First-principles data

According to r²SCAN on r²SCAN+rVV10 geometries, a free-standing (010) film of 6 cation layers cut from monoclinic (P21/c) HfO2 (with 4 H2O taken up on each face per 26 Å² cell) (remark: not checked against measurements) has an energy measured from the monoclinic (P21/c) bulk and a reservoir of free H₂O at 0 K of -278.0 meV per cation.
At the one-shot HSE06 on r²SCAN+rVV10 orbitals and geometries level, a free-standing (010) film of 6 cation layers cut from polar orthorhombic (Pca21) ZrO2 (polar axis c, with 2 H2O taken up on each face per 27 Å² cell) (remark: not checked against measurements) shows an energy measured from the monoclinic (P21/c) bulk and a reservoir of free H₂O at 0 K of 47.9 meV per cation and an energy of the uncleaved crystal above the bulk monoclinic phase (space group P21/c) of 62.4 meV per cation.
According to LDA on r²SCAN+rVV10 geometries, a free-standing (112) slab of tetragonal (P42/nmc) Hf₀.₅Zr₀.₅O₂ with 8 cation layers (indices based on a 3.6 × 3.6 × 5.2 Å unit cell, layered Hf/Zr ordering, 3 adsorbed H₂O per face, 37 Å² surface cell) (remark: not checked against measurements; it may have no barrier to the lower form; only metastable) has an energy measured from the monoclinic (P21/c) bulk and a reservoir of free H₂O at 0 K of -61.9 meV per cation.